1. Mg$_{2}$MoWN$_{4}$ (magnesium molybdenum tungsten nitride) (C2/m, no. 12): HSE06 hybrid DFT (remark: doubtful: it includes the strain energy of another functional's geometry) ΔH$_{mix}$ relative to MgMoN$_{2}$ (P63/mmc) and MgWN$_{2}$ (P63/mmc) -4.070 meV atom⁻¹